crystal, symmetry, case, theory, remark, electron affinity [eV], experiment
HfO2, -, "slab model of the (100) surface, approximately 10 Å thick, with Se on the outermost O sites", AM05, -, 4.94, -
In3Al3SbP2As3 (10-10), P31m, 6.2 Å thick film, DFT (PBEsol), -, 4.47, -
γ-GaSe, -, "2D sheet, 1 monolayer", optB88-vdW, -, 4.10, GaSe (phase not stated): electron affinity 3.35 eV
wurtzite InN, P63mc, "(11-20) surface, 3.5 Å film", DFT (PBEsol), -, 4.45, InN (P63mc): electron affinity 5.8 eV (approximate value)
In2Al3P3As2 (11-20), R3m, 4.0 Å thick film, DFT (PBEsol), -, 3.77, -
ordered AlP0.8As0.2 (11-20), R3m, 7.8 Å thick film, DFT (LDA), -, 4.60, -
InGaSb2, P3m1, "(11-20) surface, 6.7 Å film", DFT (PBE), -, 4.38, -
Sn2Ge3SeTe4 (010), Cm, 8.5 Å thick film, DFT (PBEsol), "doubtful: the k-mesh, or the interpolation on it, may be too coarse", 4.07, -
Sb4S3SeTe2, Pm, "2D sheet, 2-layer slab", PBE+D3(BJ), doubtful, 4.47, -
GeSiO4, P21/c, "(001) surface, 9.4 Å film", HSE06@PBE, -, 4.05, -
beta-Si3N4, P63/m, "(0001) surface, 7.3 Å film", DFT (PBE), -, 3.91, Si3N4 (amorphous): electron affinity 2.1 eV
ScSbSTe2, -, sheet, DFT (r2SCAN), doubtful, 3.30, -
PbSn3O4, Amm2, "sheet, 2 layers", PBE+D3(BJ), doubtful, 2.64, -
B1 ScN (110), -, 9.6 Å thick film, optB88-vdW, -, 3.20, -
BN, P-6m2, "2D sheet, 1 monolayer", rev-vdW-DF2, -, 1.68, "BN (cubic, F-43m): electron affinity -0.3 eV"
rock-salt LiCl, Fm-3m, "(001) surface, 10.1 Å film", revTPSS, -, 0.91, -
ordered Ga0.25Al0.75As (010), Cm, 6.0 Å thick film, DFT (LDA), -, 4.73, -
CdSnSb2, R3m, "(11-20) surface, 4.7 Å film", DFT (PBE), -, 4.21, -
In3PAsSb (100), Imm2, 4.4 Å thick film, revPBE+D3(BJ), -, 3.43, -
wurtzite MgTe (10-10), P6_3mc, 4.0 Å thick film, PBE+D3(BJ), -, 2.63, -
SnSi2 (100), I-4m2, 6.1 Å film with H-terminated surfaces, DFT (PBEsol), -, 3.68, -
ordered In0.5Ga0.5Te, P6_3mc, "2D sheet, 1 monolayer", r2SCAN+D3(BJ), doubtful, 3.77, -
Bi2O2S, I4/mmm, "(101) surface, 7.3 Å film", PBE+D3(BJ), -, 2.82, -
GeP, C2/m, "sheet, 1 layer", PBEsol+D3(BJ), -, 4.02, -